First-principles data

crystal  symmetry  case  method  remark  result
clean W(110)  -  band of the W-O stretch of O bonded to C and W (mixed with the symmetric W-C stretch of C bonded to Mo, O and three W; 2 modes per cell) at the reacting site after the step Mo(CO)6 → Mo(CO)5* + CO*, 1.1 nm² surface cell  rev-vdW-DF2  such values missed their lab check in r2SCAN+rVV10; the product may have lower forms  intensity-weighted average harmonic wavenumber 356 1/cm
β-Si3N4(0001) with 6.0 NH2 and 6.0 NH per nm²  -  band of the antisymmetric N-H stretch of weakly hydrogen-bonded NH2 bonded to Si (one mode per cell) at the reacting site after the step N-H* + Ru(EtCp)(dmpd) → N-Ru(EtCp)* + Hdmpd (dmpd = 2,4-dimethylpentadienyl), 1.5 nm² cell  r²SCAN+rVV10  such values missed their lab check in r2SCAN+rVV10; the product may have lower forms  vibrational frequency in the harmonic approximation 3590 1/cm; harmonic frequency of the deuterated isotopologue (D replacing H) 2644 1/cm
wurtzite GaN  P63mc  N on Ga's site, charge +3, Cs symmetry, local vibrational mode: the highest of 6, mainly a stretch of N-N  HSE06 at r²SCAN's lattice  -  vibrational frequency in the harmonic approximation 1241 1/cm
bare cubic bixbyite In2O3(111)  -  band of the In-O stretch of O bonded to Hf and three In (mixed with the In-O stretch of O bonded to Hf and two In; symmetric Hf-Cl stretch of Cl bonded to Hf; one mode per cell) at the reacting site after the step HfCl4 → HfCl3* + Cl*, 1.8 nm² surface cell  r²SCAN+rVV10  such values missed their lab check in r2SCAN+rVV10; the product may have lower forms; less sure, as it couples to atoms that were held  vibrational frequency in the harmonic approximation 373 1/cm
sphalerite-type CdTe  -  Na(Cd)-Cl(Te) complex, charge 0, C3v symmetry, local vibrational mode: the highest of 2, shared by the defect's Cl and Na  PBEsol at r²SCAN's lattice  the cell may be too small  harmonic vibrational frequency (64-site supercell, single k-point) 187 1/cm
α-quartz SiO2(10-10) with a vicinal silanol density of 7.6 nm⁻²  -  band of the rock of CH3 bonded to Si (mixed with the antisymmetric Si-C stretch of CH3 bonded to Si; the 2nd highest in wavenumber of 3 such; 2 modes per cell) at the reacting site after the step O-H* + SiMe3(NMe2) → O-SiMe3* + HNMe2, 1.3 nm² surface cell  HSE06-D3(BJ)  such values missed their lab check in r2SCAN+rVV10; the product may have lower forms  intensity-weighted average harmonic wavenumber 776 1/cm
otherwise H-terminated Si(110)  -  band of the bend of SiH bonded to three Si (2 modes per cell) at the reacting site before the step Cl* + H* → HCl(g) (at two top atoms that face each other across a trough (Ge-Cl and Ge-H)), 1.3 nm² surface cell  rev-vdW-DF2  -  intensity-weighted average harmonic wavenumber 604 1/cm
clean Ru(0001)  -  band of the symmetric C-H stretch of CH3 bonded to three Ru (one mode per cell) at the reacting site after the step NMe2* → NMe* + CH3* (earlier: NMe2 is adsorbed alone), 1.0 nm² surface cell  DFT (PBEsol)  such values missed their lab check in r2SCAN+rVV10; the product may have lower forms  vibrational frequency in the harmonic approximation 2648 1/cm